DFT results

At the r2SCAN+rVV10 level, the (112̄6) surface plane of AgBi₃ (space group R3̄m) shows a surface formation energy of 0.57 J m⁻².

According to r²SCAN, the (001) surface plane of Pd₂Ge (space group I4/mmm) has a surface formation energy of 1.23 J m⁻².